First-principles data

At the DFT-LDA level, WZ indium monoarsenide (+1.2% isotropic strain within the (11-20) plane) shows a unit cell dimension a of 4.287 angstrom, a c lattice constant of 7.085 angstrom, a ρ of 5.648 g/cm³, a mean nearest-neighbour distance of 2.620 angstrom, a shortest In nearest-neighbour distance of 2.620 angstrom and a longest In–X distance (X = first-shell neighbor) of 2.639 angstrom. In experiments on unstrained InAs (cubic, F-43m), the density is 5.667 g/cm³ (300 K). In experiments on unstrained InAs (wurtzite, P63mc), a = 4.274 Å.